Simulation summary

Task: estimate the RPBE result for a near-interface As dangling-bond trap with Al, Ga and In back bonds (one of each) for Al2O3 on As-terminated In0.5Ga0.5As(001) (1.1 Å into the In0.5Ga0.5As from interface 1, the upper As-terminated (001) face of In0.5Ga0.5As against Al2O3, total charge 0, reaction: among the atoms of As-H + HF, a step that breaks As-H, Al-O and F-H and forms As-As, O-Al, O-Al, Al-O, Al-O and H-H) (remark: one path at one site in one model; an end point may not be fully relaxed; may include a change elsewhere in the stack; not checked against measurements).
Answer: energy of the initial state relative to the neutral passivated site alone and HF in the gas 0.92 eV and energy of the final state relative to the neutral passivated site alone and HF in the gas -0.69 eV

Task: estimate the r2SCAN molecular dynamics result for the recoil ejection of SO2 from the surface of monolayer MoS2 decorated with O at 5.7 per nm² (single trajectory, 3.316 eV kick to the whole SO2 group along the outward normal (2 S-O and 1 S-Mo surface bonds, S 1.18 Å below the topmost atom), 1.40 nm² surface cell at 0 K) (remark: may be off, as the trajectory didn't conserve energy well).
Answer: gain in potential energy (at 18.86 fs) 1.00 eV, gain in potential energy (at 51.03 fs) 1.25 eV, gain in potential energy (at 102.03 fs) 1.76 eV and gain in potential energy (at 153.03 fs) 2.37 eV

Q: What does optB86b-vdW on r2SCAN geometries give for a substitutional potassium impurity at the tantalum site in Ta2C (tantalum carbide) (P-3m1) (remark: not checked against measurements)?
A: The solution energy (against bulk K and bulk Ta) is 7.37 eV.

Q: What does PBEsol at r2SCAN's lattice give for the fluorine-carbon pair (F_i–C_i) in 4H-SiC (4H polytype, charge state -2, point group Cs) (remark: further local modes may be missing)?
A: The bond length C-C (at the defect) is 1.440 Å and the mean distance from F to 3 Si neighbours (for the defect's F) is 1.923 Å.